r²SCAN+rVV10 run on clean Cu(111), reaction Ru(EtCp)2 → C14H17Ru* + H* (by C-H scission; Ru(EtCp)2 = bis(ethylcyclopentadienyl)ruthenium) at a full inhibitor layer of methanethiol (bound by MeSH → CH3S* + ½ H2; 6.1 per nm²), 1.48 nm² cell (remark: an unconfirmed saddle) finished: reacting C-H distance at the transition state = 1.74 Å, reacting H-Cu distance at the transition state = 1.78 Å, reacting C-Cu distance at the transition state = 1.94 Å
r²SCAN+rVV10 run on clean Ru(0001), reaction Ru(tmm)(CO)3 → C7H5O3Ru* + H* (by C-H scission; Ru(tmm)(CO)3 = tricarbonyl(trimethylenemethane)ruthenium) at a full inhibitor layer of acetylacetone (enol) (bound by Hacac → C5H7O2* + ½ H2; 2.5 per nm²), 1.57 nm² cell finished: reacting C-H distance at the transition state = 1.48 Å, reacting H-Ru distance at the transition state = 1.65 Å, reacting C-Ru distance at the transition state = 2.12 Å
r²SCAN+rVV10 run on clean W(110), reaction Hf(OtBu)4 → C16H35HfO4* + H* (by C-H scission; Hf(OtBu)4 = tetrakis(tert-butoxo)hafnium) at a full inhibitor layer of (dimethylamino)trimethylsilane (bound by SiMe3(NMe2) → SiC5H14N* + ½ H2; 2.0 per nm²), 1.48 nm² cell finished: reacting C-H distance at the transition state = 1.62 Å, reacting H-W distance at the transition state = 1.84 Å, reacting C-W distance at the transition state = 2.49 Å